Cd5TeS4 (I-4m2, #119) by HSE -> computed bandgap energy 1.38 eV; vs experimental value: CdS0.8Te0.2 (alloy): optical gap 2.0 eV (film, direct allowed transition, Tauc plot)
Na4P4O12·4H2O (P-1, #2), (1-10) face by r²SCAN+rVV10 -> γ_surf 0.41 J m⁻²
AgScSe2 (P2_12_12_1, #19) by r²SCAN -> D_calc 5.78 g cm⁻³, decomposition energy (negative if stable) 18 meV atom⁻¹, cohesive energy of the solid 4.25 eV per atom; vs experimental value: density 5.33 g/cm³ (orthorhombic, AgErSe2 type, X-ray density)
Mg4Te3S (Pmm2, #25) by HSE -> computed bandgap energy 2.64 eV
VPt8 (I4/mmm, #139) by r²SCAN -> D_calc 19.85 g cm⁻³, decomposition energy (negative if stable) -31 meV atom⁻¹, cohesive energy of the solid 5.86 eV per atom, total density of states (TDOS) at EF 1.05 per eV per atom
NbNiAs2 (Pnma) by r²SCAN+rVV10 -> computed bandgap energy 0.00 eV
TiNiSi-type MnCoSi by r²SCAN -> net magnetization 1.32 μ_B/atom
Lu2O3 (Ia-3, #206) by r²SCAN -> net magnetization 0.00 μ_B/atom